Computed values

Compound & Space group & Theory & Result \\
\hline
tetragonal TlLiSe₂ & P4̄m2, #115 & DFT-HSE06 & theoretical band gap 1.15 eV \\
trigonal cadmium pyrovanadate (Cd₂V₂O₇) & P3̄1m, #162 & r2SCAN+U, harmonic & lowest optical phonon at Γ (negative if imaginary) by r2SCAN+U 58 cm⁻¹; highest phonon at Γ without the LO shift by r2SCAN+U 929 cm⁻¹; lowest phonon among the waves that double the cell (negative if imaginary) by r2SCAN+U 32 cm⁻¹; most imaginary phonon (negative, or 0 if there is none) by r2SCAN+U 0 cm⁻¹; top of the phonon spectrum by r2SCAN+U 1021 cm⁻¹; mean phonon frequency by r2SCAN+U 364 cm⁻¹ \\